Calculated properties

Crystal	Case	Theory	Remark	Result
low-density amorphous structure of InGaZnO<sub>4</sub> at 5.53 grams per cubic centimetre	O atom (bonded to 1 In and 3 Zn; 2.94 Å from the defect) at an O vacancy holding two H (charge 0; as two H on metals; the missing O was bonded to 1 In, 1 Ga and 1 Zn; nearest metals Zn at 2.6 Å, In at 2.6 Å, Ga at 2.7 Å, Zn at 2.9 Å and Zn at 3.2 Å)	r2SCAN	such values missed their lab check; a learned potential made the glass; the sign means little, as η is near 1	quadrupole coupling C_Q of ¹⁷O 2.90 MHz; field-gradient asymmetry η 0.93
a-InGaZnO (In:Ga:Zn = 3:1:1)	O atom (bonded to 4 In; 3.14 Å from the defect) at an O vacancy holding two H (charge +2; as one H on metal and a hydroxyl; the missing O was bonded to 3 In; nearest metals In at 1.8 Å, In at 2.5 Å, In at 2.7 Å, Zn at 3.3 Å and In at 3.5 Å)	HSE06 on r2SCAN geometries	such values missed their lab check; a learned potential made the glass	quadrupole coupling C_Q of ¹⁷O 0.86 MHz
non-crystalline In-Ga oxide of metal composition In:Ga = 1:1	O atom (bonded to 2 In and 1 Ga at 1.82 to 2.22 Å), defect-free, melt-quenched sample 2	r2SCAN with semicore states	such values missed their lab check; a learned potential made the glass	quadrupole coupling C_Q of ¹⁷O 4.89 MHz
a-InGaZnO (In:Ga:Zn = 2:1:1)	O atom (bonded to 3 In and 1 Zn; 3.56 Å from the defect) at an O vacancy holding one H (charge +1; as H on metal; the missing O was bonded to 2 In and 2 Zn; nearest metals Zn at 2.0 Å, In at 2.2 Å, In at 2.2 Å, Zn at 2.5 Å and Zn at 3.5 Å)	LAK on r2SCAN geometries	such values missed their lab check; a learned potential made the glass	quadrupole coupling C_Q of ¹⁷O -2.83 MHz
non-crystalline Ga-Zn oxide of metal composition Ga:Zn = 2:1	O atom (neighbours Ga at 1.89 Å (which has 4 O), Ga at 1.91 Å (4 O), Ga at 1.96 Å (5 O); 2.47 Å from the defect) at an O vacancy (charge +2; the missing O was bonded to 3 Ga; nearest metals Ga at 2.2 Å, Ga at 2.2 Å, Ga at 2.8 Å, Ga at 3.3 Å and Zn at 3.4 Å)	HSE06 on r2SCAN geometries	such values missed their lab check; a learned potential made the glass; includes a lasting rearrangement of the glass; the sign means little, as η is near 1	quadrupole coupling C_Q of ¹⁷O 5.43 MHz; field-gradient asymmetry η 0.83
a-InGaZnO (In:Ga:Zn = 2:3:1)	O atom (bonded to 3 In and 1 Zn; 2.65 Å from the defect) at an O vacancy holding one H (charge -1; as H on metal; the missing O was bonded to 2 In, 1 Ga and 1 Zn; nearest metals In at 1.5 Å, In at 1.8 Å, In at 2.6 Å, In at 2.8 Å and Ga at 3.4 Å)	HSE06 on r2SCAN geometries	such values missed their lab check; a learned potential made the glass; metals trap two of the electrons, and in HSE06 such forms are almost never as stable as charge +1	quadrupole coupling C_Q of ¹⁷O -3.42 MHz
a-InGaZnO (In:Ga:Zn = 1:1:4)	O atom (bonded to 1 In, 1 Ga and 2 Zn at 1.89 to 2.17 Å), defect-free, melt-quenched sample 3	HSE06 on r2SCAN geometries	such values missed their lab check; a learned potential made the glass	quadrupole coupling C_Q of ¹⁷O -2.94 MHz
a-InGaZnO (In:Ga:Zn = 1:1:2)	O atom (bonded to 1 In, 1 Ga and 1 Zn; 3.56 Å from the defect) at interstitial H (charge -1; as a hydroxyl; nearest metals In at 2.5 Å, In at 2.6 Å, Zn at 2.6 Å, Zn at 2.8 Å and In at 2.9 Å)	LAK on r2SCAN geometries	such values missed their lab check; a learned potential made the glass; metals trap two of the electrons, and in HSE06 such forms are almost never as stable as charge +1	quadrupole coupling C_Q of ¹⁷O 4.42 MHz
non-crystalline In-Ga oxide of metal composition In:Ga = 3:1	O atom (bonded to 3 In and 1 Ga; 2.81 Å from the defect) at interstitial H (charge -1; as H on metal; nearest metals In at 1.9 Å, In at 2.0 Å, Ga at 3.0 Å, In at 3.1 Å and In at 3.4 Å)	LAK on r2SCAN geometries	such values missed their lab check; a learned potential made the glass; usually not the lowest form at this charge; includes a lasting rearrangement of the glass	quadrupole coupling C_Q of ¹⁷O -3.46 MHz
a-InGaZnO (In:Ga:Zn = 4:2:3)	O atom (bonded to 3 In and 1 Zn; 2.65 Å from the defect) at interstitial H (charge -1; as H on metal; nearest metals Ga at 1.6 Å, Zn at 2.0 Å, In at 2.7 Å, Zn at 3.0 Å and Zn at 3.3 Å)	HSE06 on r2SCAN geometries	such values missed their lab check; a learned potential made the glass; usually not the lowest form at this charge	quadrupole coupling C_Q of ¹⁷O 2.48 MHz
a-InGaZnO (In:Ga:Zn = 2:2:1)	O atom (bonded to 1 In and 2 Ga at 1.80 to 2.10 Å), defect-free, melt-quenched sample 3	r2SCAN	such values missed their lab check; a learned potential made the glass	quadrupole coupling C_Q of ¹⁷O 4.89 MHz; field-gradient asymmetry η 0.36
amorphous In-Ga-Zn oxide (In:Ga:Zn = 1:3:6)	O atom (bonded to 4 Zn; 3.04 Å from the defect) at an O vacancy (charge 0; the missing O was bonded to 1 In, 2 Ga and 1 Zn; nearest metals Ga at 1.6 Å, Ga at 1.7 Å, Zn at 1.8 Å, In at 2.8 Å and Ga at 3.2 Å)	LAK on r2SCAN geometries	such values missed their lab check; a learned potential made the glass	quadrupole coupling C_Q of ¹⁷O -1.19 MHz
non-crystalline Ga-Zn oxide of metal composition Ga:Zn = 1:5	O atom (bonded to 1 Ga and 3 Zn; 3.48 Å from the defect) at an O vacancy holding two H (charge +2; as one H on metal and a hydroxyl; the missing O was bonded to 2 Ga and 1 Zn; nearest metals Ga at 1.4 Å, Zn at 1.9 Å, Ga at 2.3 Å, Zn at 3.6 Å and Zn at 3.6 Å)	r2SCAN	such values missed their lab check; a learned potential made the glass; includes a lasting rearrangement of the glass	quadrupole coupling C_Q of ¹⁷O -3.48 MHz; field-gradient asymmetry η 0.47
a-InGaZnO (In:Ga:Zn = 10:1:1)	O atom (bonded to 3 In at 2.10 to 2.13 Å), defect-free, melt-quenched sample 1	r2SCAN	such values missed their lab check; a learned potential made the glass	quadrupole coupling C_Q of ¹⁷O 6.05 MHz; field-gradient asymmetry η 0.30